Computed values

1. Si dangling bond (backed by three Si) with P in place of the Si near the interface of SiO2 on Si0.75Ge0.25(001) strained to Si, at a depth of 0.8 Å in the Si0.75Ge0.25 from interface 2: r2SCAN meta-GGA (remark: one site in one model; not checked against measurements) passivation reaction energy (negative if exothermic) exchanging atoms with black P and Si (Fermi level at mid-gap of Si0.75Ge0.25) -1.27 eV